Relaxed structures from a DFT study of Na on Zn's site at the Te core of the 30° Shockley partial in ZnTe (F-43m)

They can include metastable forms and reference structures, such as a clean host or a free molecule. Learned potentials proposed many of the starting structures, and made any amorphous part.

The defect in the dipole's cell (NaTe288Zn287, charge +1), relaxed in r2SCAN:
576
Lattice="23.1802 -21.2111 1.0321 21.8721 21.2111 -1.1864 0 0 17.2967" pbc="T T T"
Te 11.878 10.122 -0.543
Zn 29.388 11.029 -0.541
Te 29.379 13.649 -0.512
Te 16.94 6.592 -0.375
Zn 26.933 7.51 -0.414
Te 19.407 10.125 -0.377
Te 26.904 10.14 -0.439
Zn 14.385 10.996 -0.441
Zn 21.902 11.007 -0.377
Te 14.406 13.665 -0.438
Te 21.897 13.655 -0.356
Zn 16.917 14.537 -0.366
Zn 24.391 14.539 -0.391
Zn 24.529 3.973 -0.261
Te 24.46 6.611 -0.348
Zn 19.433 7.473 -0.343
Te 24.397 17.182 -0.315
Zn 19.478 18.096 -0.27
Te 22.063 3.077 -0.234
Te 27.243 -0.458 -0.051
Zn 22.249 0.437 -0.072
Zn 29.672 0.501 -0.068
Zn 27.431 -3.111 0.155
Te 30.057 -7.504 0.304
Te 32.578 -3.917 0.284
Zn 12.52 -3.125 0.288
Zn 32.562 -6.612 0.386
Zn 10.036 -6.812 0.526
Te 10.091 -4.212 0.581
Zn 35.116 -3.137 0.649
Te 40.144 -4.015 0.74
Zn 5.012 -3.135 0.804
Te 42.787 -0.456 0.894
Te 35.362 -0.447 0.936
Zn 40.333 0.461 0.949
Te 4.927 -0.482 1.034
Zn 2.529 0.498 1.072
Te 40.546 3.103 1.173
Zn 5.536 3.936 1.337
Zn 35.695 4.101 1.325
Te 35.683 6.71 1.395
Zn 33.17 0.732 1.539
Te 33.186 3.29 1.594
Zn 8.113 7.447 1.569
Zn 30.66 7.568 1.602
Te 30.657 10.184 1.606
Te 10.72 2.971 1.65
Te 13.161 6.573 1.698
Te 28.199 6.64 1.744
Te 15.647 10.12 1.731
Zn 25.648 11.015 1.731
Zn 28.126 14.525 1.667
Zn 13.219 3.905 1.768
Zn 28.234 4.011 1.823
Te 20.71 6.605 1.827
Zn 15.663 7.458 1.772
Zn 23.194 7.489 1.812
Te 23.16 10.131 1.781
Zn 18.149 10.999 1.781
Te 18.158 13.655 1.797
Te 25.635 13.652 1.754
Zn 20.659 14.541 1.812
Te 18.303 3.076 1.891
Te 25.792 3.081 1.911
Zn 20.784 3.959 1.911
Te 20.69 17.191 1.885
Zn 23.186 18.094 1.863
Te 16.053 -0.464 2.095
Te 23.51 -0.456 2.109
Te 30.973 -0.442 2.121
Zn 11.22 0.362 2.072
Zn 18.51 0.436 2.078
Zn 25.972 0.444 2.091
Te 26.141 -18.097 2.309
Zn 21.18 -17.201 2.311
Te 21.176 -3.976 2.265
Te 28.734 -3.975 2.344
Zn 16.192 -3.097 2.297
Zn 23.661 -3.102 2.263
Te 8.717 -0.705 2.272
Te 21.252 -14.559 2.386
Zn 23.761 -13.68 2.382
Te 23.778 -11.03 2.398
Zn 26.287 -10.168 2.434
Zn 18.788 -10.134 2.421
Te 18.753 -7.496 2.392
Te 26.273 -7.509 2.387
Zn 21.245 -6.62 2.355
Zn 28.775 -6.644 2.447
Te 13.74 -4.038 2.435
Zn 31.239 -3.121 2.394
Te 28.764 -14.613 2.453
Zn 16.312 -13.639 2.466
Te 31.303 -11.085 2.55
Te 16.291 -11.011 2.496
Zn 13.769 -6.663 2.497
Zn 33.806 -10.194 2.633
Te 33.817 -7.511 2.572
Zn 11.298 -10.208 2.655
Te 11.298 -7.598 2.679
Zn 8.775 -3.353 2.69
Zn 36.335 -6.67 2.751
Te 36.383 -3.996 2.815
Te 6.248 -4.056 2.923
Zn 38.917 -3.125 2.909
Te 39.083 -0.461 3.103
Zn 6.336 0.416 3.105
Zn 36.656 0.51 3.126
Zn 43.979 0.468 3.095
Te 1.361 -0.461 3.212
Zn 39.354 4.022 3.351
Te 6.83 3.011 3.493
Te 36.849 3.13 3.462
Zn 34.437 7.573 3.584
Te 9.376 6.519 3.745
Zn 9.425 3.825 3.768
Zn 31.893 4.129 3.776
Te 31.933 6.731 3.751
Zn 11.881 7.438 3.841
Te 11.879 10.118 3.78
Zn 29.393 11.052 3.78
Te 29.39 13.675 3.808
Zn 26.935 7.519 3.91
Te 19.414 10.132 3.946
Te 26.911 10.152 3.885
Zn 14.387 10.994 3.884
Zn 21.909 11.016 3.946
Te 14.406 13.662 3.887
Zn 24.404 14.553 3.928
Te 14.534 3.065 3.979
Te 29.498 3.121 3.991
Zn 17.024 3.95 4.035
Te 16.949 6.603 3.951
Te 24.462 6.615 3.977
Zn 19.443 7.481 3.982
Te 21.909 13.663 3.965
Zn 16.918 14.535 3.961
Te 24.429 17.196 3.994
Te 22.061 3.079 4.089
Zn 24.528 3.976 4.062
Zn 19.482 18.093 4.064
Zn 14.795 0.425 4.23
Te 12.342 -0.489 4.317
Te 19.767 -0.45 4.261
Te 27.25 -0.457 4.271
Zn 22.237 0.438 4.251
Zn 29.678 0.504 4.256
Te 24.943 -3.981 4.442
Zn 19.913 -3.092 4.419
Te 22.391 -18.102 4.469
Zn 24.915 -17.206 4.476
Te 24.995 -14.56 4.547
Te 22.506 -7.502 4.522
Zn 25.003 -6.634 4.536
Te 17.436 -3.978 4.472
Zn 27.434 -3.109 4.478
Te 17.524 -14.553 4.615
Zn 20.026 -13.668 4.558
Zn 27.522 -13.715 4.606
Te 27.543 -11.051 4.605
Te 20.029 -11.026 4.578
Zn 22.529 -10.149 4.559
Te 30.056 -7.507 4.627
Zn 17.499 -6.617 4.557
Te 32.577 -3.919 4.608
Zn 12.456 -3.126 4.556
Zn 30.055 -10.184 4.692
Zn 15.043 -10.141 4.673
Te 15.014 -7.512 4.662
Zn 32.56 -6.615 4.71
Te 12.549 -11.02 4.816
Zn 10.03 -6.71 4.831
Te 10.019 -4.097 4.848
Zn 35.114 -3.139 4.975
Te 40.147 -4.017 5.068
Zn 5.049 -3.106 5.116
Te 5.099 -0.462 5.259
Te 42.783 -0.46 5.257
Te 35.359 -0.449 5.265
Zn 2.666 0.464 5.334
Zn 40.332 0.46 5.293
Te 40.547 3.102 5.501
Zn 5.562 3.918 5.652
Zn 35.695 4.103 5.653
Te 35.685 6.712 5.726
Zn 33.17 0.734 5.868
Te 33.187 3.292 5.921
Zn 8.123 7.436 5.883
Zn 30.663 7.59 5.926
Te 30.657 10.209 5.931
Te 10.743 3.025 6.004
Te 13.174 6.596 6.028
Zn 28.138 14.56 5.986
Zn 13.24 3.934 6.114
Zn 28.237 4.022 6.146
Te 28.204 6.652 6.068
Zn 15.677 7.473 6.101
Zn 23.199 7.498 6.137
Te 15.657 10.133 6.056
Te 23.168 10.141 6.105
Zn 18.16 11.01 6.106
Zn 25.655 11.033 6.054
Te 18.173 13.665 6.121
Te 25.649 13.67 6.076
Zn 20.677 14.552 6.136
Te 8.666 -0.613 6.228
Te 18.31 3.082 6.223
Te 25.795 3.087 6.233
Zn 20.792 3.964 6.239
Te 20.715 6.61 6.152
Te 20.725 17.202 6.208
Zn 23.232 18.106 6.182
Te 23.52 -0.455 6.422
Te 16.022 -0.449 6.431
Te 30.972 -0.44 6.447
Zn 11.03 0.398 6.44
Zn 18.494 0.44 6.403
Zn 25.979 0.45 6.41
Te 26.172 -18.11 6.618
Zn 21.182 -17.203 6.643
Te 21.182 -3.978 6.589
Zn 16.163 -3.088 6.619
Zn 23.666 -3.1 6.587
Te 21.252 -14.56 6.715
Zn 23.76 -13.678 6.712
Te 23.778 -11.028 6.724
Zn 18.792 -10.136 6.747
Te 18.758 -7.499 6.715
Te 26.273 -7.506 6.71
Zn 21.249 -6.621 6.679
Te 13.688 -3.983 6.742
Te 28.734 -3.972 6.667
Zn 31.239 -3.119 6.718
Te 28.775 -14.623 6.763
Zn 16.316 -13.643 6.793
Te 16.298 -11.017 6.821
Zn 26.286 -10.164 6.754
Zn 13.744 -6.616 6.818
Zn 28.775 -6.639 6.767
Te 31.307 -11.093 6.866
Te 33.818 -7.511 6.895
Zn 33.807 -10.194 6.956
Zn 11.282 -10.129 6.987
Te 11.258 -7.503 7.016
Zn 8.743 -3.089 6.991
Zn 36.336 -6.67 7.075
Te 36.385 -3.996 7.14
Te 6.271 -4.025 7.239
Zn 38.919 -3.127 7.235
Te 39.08 -0.464 7.438
Zn 6.577 0.424 7.398
Zn 44.075 0.458 7.414
Te 1.485 -0.451 7.516
Zn 36.655 0.509 7.454
Zn 39.358 4.021 7.679
Te 6.846 3.053 7.825
Te 36.853 3.128 7.786
Zn 34.431 7.597 7.903
Zn 9.418 3.867 8.112
Zn 31.892 4.137 8.099
Te 9.383 6.554 8.071
Te 31.932 6.74 8.073
Te 11.886 10.133 8.106
Zn 29.397 11.08 8.106
Te 29.387 13.707 8.138
Zn 11.89 7.455 8.173
Zn 26.941 7.533 8.233
Te 26.917 10.168 8.209
Zn 14.394 11.004 8.209
Te 14.414 13.672 8.21
Te 14.535 3.077 8.315
Te 29.498 3.126 8.314
Te 16.954 6.609 8.278
Te 24.468 6.625 8.3
Zn 19.448 7.488 8.307
Te 19.422 10.14 8.271
Zn 21.918 11.027 8.27
Te 21.926 13.675 8.29
Zn 16.927 14.542 8.283
Zn 24.424 14.571 8.253
Te 24.466 17.216 8.324
Te 22.07 3.085 8.414
Zn 17.028 3.955 8.369
Zn 24.536 3.985 8.386
Zn 19.502 18.097 8.381
Te 12.259 -0.46 8.622
Te 19.798 -0.45 8.557
Te 27.246 -0.454 8.596
Zn 14.729 0.434 8.573
Zn 22.26 0.444 8.563
Zn 29.674 0.507 8.58
Zn 19.908 -3.093 8.735
Te 22.416 -18.106 8.787
Zn 24.94 -17.218 8.787
Te 22.508 -7.5 8.848
Te 17.429 -3.979 8.78
Te 24.944 -3.98 8.767
Zn 27.435 -3.107 8.803
Te 17.528 -14.554 8.942
Te 25.005 -14.567 8.866
Zn 20.029 -13.667 8.886
Zn 27.527 -13.708 8.912
Te 20.033 -11.025 8.905
Te 27.545 -11.045 8.92
Zn 22.533 -10.148 8.886
Te 30.057 -7.499 8.946
Zn 17.496 -6.616 8.873
Zn 25.005 -6.633 8.861
Te 32.577 -3.916 8.931
Zn 12.417 -3.09 8.9
Zn 30.055 -10.173 9.001
Zn 15.042 -10.135 8.986
Te 15.01 -7.508 8.961
Zn 32.562 -6.61 9.031
Te 12.54 -10.992 9.13
Zn 9.989 -6.564 9.176
Te 9.932 -3.929 9.195
Zn 35.114 -3.138 9.298
Te 40.162 -4.011 9.389
Zn 5.099 -3.094 9.441
Te 42.824 -0.457 9.561
Te 5.288 -0.446 9.562
Te 35.353 -0.448 9.588
Zn 40.363 0.459 9.608
Zn 2.814 0.455 9.652
Te 40.561 3.102 9.822
Zn 5.558 3.966 9.965
Zn 35.694 4.104 9.97
Te 35.685 6.713 10.034
Zn 33.165 0.737 10.19
Te 33.186 3.294 10.242
Zn 8.115 7.491 10.19
Zn 30.663 7.595 10.249
Te 10.713 3.027 10.333
Te 30.657 10.215 10.252
Zn 28.143 14.573 10.324
Zn 13.216 3.924 10.449
Te 13.172 6.594 10.356
Te 28.205 6.655 10.39
Zn 15.673 7.475 10.426
Te 15.659 10.136 10.38
Te 23.172 10.148 10.43
Zn 18.162 11.013 10.429
Zn 25.659 11.041 10.381
Te 18.177 13.669 10.444
Te 25.654 13.679 10.407
Te 18.321 3.088 10.549
Zn 28.237 4.024 10.47
Te 20.721 6.618 10.476
Zn 23.204 7.504 10.461
Zn 20.681 14.557 10.457
Te 20.734 17.208 10.53
Zn 23.242 18.114 10.502
Te 25.796 3.088 10.558
Zn 20.799 3.972 10.563
Te 16.101 -0.453 10.689
Zn 18.548 0.445 10.694
Zn 25.974 0.45 10.737
Te 23.512 -0.452 10.751
Te 30.97 -0.44 10.77
Zn 11.041 0.388 10.809
Te 26.193 -18.108 10.938
Te 21.177 -3.973 10.909
Zn 16.152 -3.09 10.929
Zn 23.662 -3.098 10.909
Zn 21.198 -17.208 10.96
Te 21.261 -14.563 11.037
Zn 23.771 -13.683 11.032
Te 23.784 -11.032 11.048
Te 18.754 -7.494 11.035
Te 26.276 -7.508 11.034
Zn 21.245 -6.617 11.002
Te 13.69 -4.013 11.037
Te 28.735 -3.974 10.992
Zn 31.24 -3.119 11.042
Te 28.775 -14.584 11.079
Zn 16.315 -13.637 11.114
Te 16.295 -11.01 11.138
Zn 26.292 -10.168 11.078
Zn 18.79 -10.131 11.068
Zn 13.749 -6.631 11.122
Zn 28.778 -6.643 11.093
Te 31.306 -11.052 11.182
Te 33.822 -7.498 11.218
Zn 33.813 -10.178 11.279
Zn 11.271 -10.095 11.298
Te 11.242 -7.465 11.323
Zn 36.341 -6.662 11.397
Te 36.389 -3.99 11.462
Zn 8.756 -3.068 11.458
Te 6.284 -4.01 11.59
Zn 38.925 -3.123 11.553
Te 39.085 -0.46 11.745
Zn 44.113 0.455 11.72
Te 1.536 -0.443 11.814
Zn 6.507 0.485 11.763
Zn 36.658 0.512 11.769
Te 8.858 -0.53 11.937
Zn 39.36 4.023 11.996
Te 6.81 3.112 12.141
Te 36.854 3.131 12.104
Zn 34.433 7.583 12.211
Zn 9.394 3.956 12.422
Zn 31.89 4.133 12.421
Te 9.366 6.622 12.37
Te 31.932 6.736 12.392
Te 11.888 10.145 12.428
Zn 29.399 11.07 12.431
Zn 11.888 7.469 12.495
Te 26.916 10.161 12.534
Zn 14.396 11.009 12.532
Te 14.414 13.676 12.533
Te 29.397 13.695 12.465
Te 14.548 3.072 12.634
Te 29.497 3.123 12.637
Te 16.957 6.618 12.602
Te 24.466 6.621 12.625
Zn 19.45 7.492 12.63
Zn 26.939 7.527 12.557
Te 19.42 10.142 12.595
Zn 21.915 11.026 12.594
Te 21.917 13.674 12.615
Zn 16.926 14.543 12.605
Zn 24.413 14.568 12.579
Te 22.067 3.082 12.74
Zn 17.023 3.967 12.688
Zn 24.533 3.981 12.711
Te 24.446 17.214 12.657
Zn 19.495 18.098 12.698
Te 12.534 -0.489 12.831
Te 27.245 -0.457 12.92
Te 19.776 -0.445 12.898
Zn 14.91 0.429 12.854
Zn 22.243 0.44 12.895
Zn 29.672 0.505 12.904
Te 22.424 -18.108 13.111
Zn 24.947 -17.222 13.106
Te 17.426 -3.974 13.095
Te 24.941 -3.981 13.089
Zn 19.903 -3.087 13.056
Zn 27.433 -3.109 13.127
Te 25.012 -14.57 13.19
Zn 20.03 -13.667 13.204
Zn 27.533 -13.706 13.243
Te 20.032 -11.024 13.226
Zn 22.532 -10.148 13.206
Te 22.506 -7.5 13.17
Zn 17.492 -6.611 13.193
Zn 25.004 -6.635 13.184
Zn 12.472 -3.061 13.208
Te 17.528 -14.552 13.261
Te 27.548 -11.044 13.25
Zn 30.059 -10.176 13.339
Zn 15.043 -10.133 13.308
Te 15.008 -7.506 13.28
Te 30.058 -7.5 13.276
Te 32.578 -3.914 13.256
Te 12.545 -11.008 13.42
Zn 32.563 -6.609 13.358
Zn 10.018 -6.604 13.541
Te 9.987 -3.979 13.624
Zn 35.116 -3.136 13.621
Te 40.158 -4.009 13.71
Zn 5.075 -3.093 13.771
Te 42.814 -0.455 13.854
Te 5.227 -0.442 13.947
Te 35.356 -0.446 13.907
Zn 40.355 0.462 13.916
Zn 2.759 0.454 14.018
Te 40.556 3.104 14.144
Zn 5.535 3.962 14.297
Zn 35.694 4.103 14.291
Te 35.683 6.711 14.353
Zn 33.166 0.735 14.509
Zn 8.123 7.46 14.538
Te 10.658 3.095 14.571
Te 33.186 3.292 14.563
Zn 30.66 7.576 14.572
Te 30.657 10.193 14.574
Zn 28.114 14.505 14.642
Na 10.461 0.132 14.74
Zn 13.161 3.908 14.736
Te 13.168 6.589 14.671
Te 28.201 6.644 14.714
Zn 15.663 7.472 14.748
Te 15.654 10.133 14.704
Zn 25.645 11.012 14.704
Te 25.624 13.646 14.732
Zn 28.235 4.015 14.794
Te 20.712 6.608 14.801
Zn 23.195 7.49 14.785
Te 23.158 10.131 14.754
Zn 18.155 11.008 14.754
Te 18.166 13.664 14.769
Zn 20.668 14.55 14.782
Zn 23.207 18.106 14.83
Te 18.311 3.079 14.871
Te 25.793 3.082 14.882
Zn 20.789 3.962 14.887
Te 20.706 17.2 14.855
Te 16.075 -0.457 15.082
Te 23.51 -0.455 15.076
Te 30.97 -0.441 15.094
Zn 18.525 0.438 15.058
Zn 25.971 0.445 15.061
Te 21.173 -3.974 15.231
Zn 23.659 -3.101 15.233
Te 26.171 -18.109 15.275
Zn 21.194 -17.205 15.279
Zn 21.242 -6.618 15.324
Te 28.734 -3.974 15.317
Zn 16.173 -3.093 15.257
Te 21.258 -14.561 15.358
Te 28.773 -14.59 15.419
Zn 23.768 -13.681 15.35
Zn 16.314 -13.639 15.435
Te 23.781 -11.031 15.37
Zn 26.29 -10.168 15.405
Zn 18.788 -10.131 15.39
Te 18.751 -7.493 15.357
Te 26.274 -7.509 15.36
Zn 28.776 -6.643 15.42
Te 13.713 -4.007 15.373
Zn 31.239 -3.12 15.367
Te 31.307 -11.072 15.521
Te 16.293 -11.012 15.46
Te 33.82 -7.503 15.545
Zn 13.766 -6.629 15.456
Zn 11.293 -10.183 15.607
Zn 33.809 -10.184 15.607
Te 11.293 -7.569 15.627
Zn 36.338 -6.665 15.722
Te 36.386 -3.992 15.786
Te 6.21 -4.082 15.92
Zn 8.705 -3.286 15.895
Zn 38.92 -3.123 15.875
Zn 44.036 0.462 16.036
Te 39.083 -0.459 16.062
Te 1.439 -0.448 16.136
Zn 36.657 0.513 16.091
Zn 6.205 0.442 16.252
Zn 39.356 4.024 16.319
Te 36.85 3.133 16.429
Te 6.773 3.045 16.473
Zn 34.438 7.564 16.542
Te 8.489 -0.737 16.749
Zn 9.388 3.854 16.692
Zn 31.891 4.126 16.746
Te 9.361 6.547 16.731
Te 31.932 6.727 16.718
Zn 11.875 7.439 16.809
Te 14.507 3.034 16.935
Te 29.496 3.119 16.962
Zn 16.991 3.933 17.003
Te 12.327 -0.568 17.225
Te 19.785 -0.452 17.236
Zn 14.738 0.377 17.213
Te 22.402 -18.105 17.438
Zn 24.923 -17.21 17.433
Te 17.435 -3.981 17.43
Te 24.939 -3.982 17.414
Zn 19.911 -3.094 17.386
Te 25.002 -14.563 17.514
Zn 20.027 -13.666 17.526
Te 20.028 -11.023 17.549
Zn 22.529 -10.148 17.53
Te 22.503 -7.5 17.493
Zn 17.5 -6.617 17.524
Zn 25.002 -6.635 17.509
Te 17.524 -14.551 17.585
Zn 27.526 -13.711 17.576
Te 27.545 -11.048 17.579
Zn 15.044 -10.142 17.635
Te 15.016 -7.513 17.613
Zn 30.057 -10.18 17.666
Te 12.551 -11.031 17.759
